Calculated properties

crystal	space group	case	method	remark	result
wurtzite AlN co-doped with Zn (16.7% of cation sites) and Ti (16.7% of cation sites)	-	(0001) layer biaxially strained by -1%, one Al$_{32}$Zn$_8$Ti$_8$N$_{48}$ quasirandom cell, no configurational averaging	r2SCAN+rVV10	not checked against measurements	low-frequency dielectric constant for E ⊥ c, clamped cell 9.74; clamped static relative permittivity along the c axis 11.84
isolated aluminum adatom at a B step on Al(111)	-	-	transition-state theory on PBEsol with r2SCAN+rVV10's prefactor	the same calculation in r2SCAN+rVV10 missed its lab check on barriers	k$_{hop}$,down per path (T = 25 °C) 3.2e+09 s⁻¹; k$_{hop}$,down per path (T = 100 °C) 1.2e+10 s⁻¹; k$_{hop}$,down per path (T = 250 °C) 5.3e+10 s⁻¹
CH$_2$CCH* → CHCCH* + H* on Ni/Si-terminated NiSi(111)	-	-	harmonic transition-state theory on RPBE//rev-vdW-DF2	-	log10 of the forward rate constant in s⁻¹ at 200 °C -0.1; log10 of the forward rate constant in s⁻¹ at 300 °C 2.2; log10 of the forward rate constant in s⁻¹ at 400 °C 3.8; log10 of the reverse rate constant in s⁻¹ at 300 °C, per site at unit coverages 1.9
biaxially strained (−1.5%) clean Si(001)-(2×1)	-	reaction Ge2H6(g) → GeH3* + GeH3* (dissociative adsorption; the two halves go to facing atoms of two dimer rows) at whichever two nearby dimer atoms give the lowest path (bare Si and bare Si), in-plane supercell area 2.29 nm²	rev-vdW-DF2//r2SCAN+rVV10	r2SCAN+rVV10 missed its lab check on barriers; a state with two lone dangling bonds may have a lower, spin-polarized form	forward reaction barrier from the adsorbed state 0.60 eV; relative energy of the transition state (zero = separated reactants) -0.04 eV; reverse reaction barrier 1.68 eV
bare Co(0001) slab	-	MoO2Cl2 adsorbed on a full inhibitor layer of (dimethylamino)trimethylsilane (bound by SiMe3(NMe2) → SiC5H14N* + ½ H2; 2.0 per nm²), in-plane cell area 1.47 nm²	optB88-vdW//r2SCAN+rVV10	not checked against measurements	molecular E$_{ads}$, negative for exothermic adsorption -2.49 eV
h-boron nitride	#194	C$_{B}$, at the measured lattice, charge 0, spin 1/2, about C3v symmetry, nucleus: B with 3 N at 1.44 to 1.45 Å, 2.49 Å from the atom with the most spin, mean of 6 alike	HSE	-	¹¹B quadrupolar coupling constant C$_Q$ 3.46 MHz; η 0.10; integrated spin magnetization in the atom's Voronoi volume 0.032 electrons; s-orbital spin population in the atom's PAW sphere 0.001 electrons; p-orbital spin population in the atom's PAW sphere 0.016 electrons
reaction of TaF$_5$ with H$_2$O$_2$ to form Ta(OOH)F$_4$ and HF in the gas phase	-	-	transition-state theory with Eckart tunneling on CCSD(T)//ωB97X-D3(BJ)	the same calculation in ωB97M-V missed its lab check on rates; its basis overbinds saddles with such heavy atoms, so the barrier is probably too low	decadic logarithm of the reaction rate constant in cm³ per molecule per second at 100 °C in the high-pressure limit -16.0; decadic logarithm of the reaction rate constant in cm³ per molecule per second at 200 °C in the high-pressure limit -15.5; decadic logarithm of the reaction rate constant in cm³ per molecule per second at 300 °C in the high-pressure limit -15.2; decadic logarithm of the reaction rate constant in cm³ per molecule per second at 400 °C in the high-pressure limit -14.9
interstitial B at the (211) twin boundary in θ-CuAl2	-	1.36 solute atoms/nm²	LAK + Landauer transport	the same calculation in r2SCAN missed its lab check on pure metals' clean boundaries; may include another fault beside the boundary; may not be converged	change in specific resistance relative to the clean grain boundary 0.068 fΩ m²; specific resistance (resistance × area) 1.02 fΩ m²; average electron reflection coefficient 48.6 %; Landauer conductance divided by cross-sectional area 0.4790 ×10¹⁵ S/m²